First-principles data

We ran r2SCAN+rVV10 on triclinic C₁₂H₁₂BIN₂O₃ (#2) and found that its computed smallest direct band-gap energy Eg,dir is 2.86 eV and its computed band gap with SOC is 2.73 eV.
We ran HSE06 hybrid DFT on monoclinic Au₂CuRbS₂ (#12) and found that its computed smallest direct band-gap energy Eg,dir is 2.59 eV, its computed band gap with SOC is 1.86 eV and its computed direct gap Eg,dir with spin-orbit coupling included is 2.45 eV.
We ran HSE06 hybrid DFT on LiInZrBr6 (P-31c) and found that its computed smallest direct band-gap energy Eg,dir is 2.33 eV and its computed band gap with SOC is 2.10 eV.
When cubic AgBi₅S₈ (#216) is calculated with HSE06 hybrid DFT, the computed smallest direct band-gap energy Eg,dir is 2.21 eV, the computed band gap with SOC is 1.48 eV and the computed direct gap Eg,dir with spin-orbit coupling included is 1.65 eV.
We ran r2SCAN+rVV10 on C7H7NS4W (P-1) and found that its computed smallest direct band-gap energy Eg,dir is 1.64 eV and its computed band gap with SOC is 1.58 eV.
When PdTiO4 (I41md) is calculated with r2SCAN meta-GGA, the computed smallest direct band-gap energy Eg,dir is 0.87 eV.
When tetragonal AgCs₂NpO₆ (#139) is calculated with HSE06 hybrid DFT (remark: Its Ag is formally divalent, but has no moment here. Opposed spins weren't tried, and may lie lower and have a far wider gap, so this state and its values may be false), the computed smallest direct band-gap energy Eg,dir is 1.76 eV, the computed band gap with SOC is 1.77 eV and the computed direct gap Eg,dir with spin-orbit coupling included is 1.77 eV.
We ran HSE06 hybrid DFT on β-TiCl3 (P63/mcm) and found that its computed smallest direct band-gap energy Eg,dir is 2.53 eV.
We ran HSE06 hybrid DFT on monoclinic C₈H₁₀O₈ (#14) and found that its computed smallest direct band-gap energy Eg,dir is 3.05 eV and its computed band gap with SOC is 2.98 eV.
When triclinic BrCl₆K₂Re (#1) is calculated with HSE06 hybrid DFT, the computed smallest direct band-gap energy Eg,dir is 1.03 eV.
We ran r2SCAN+U on K2MnBr2F2 (I4/mmm) and found that its computed smallest direct band-gap energy Eg,dir is 4.80 eV.
When CsNpPuO6 (C2/m) is calculated with r2SCAN meta-GGA, the computed smallest direct band-gap energy Eg,dir is 1.07 eV.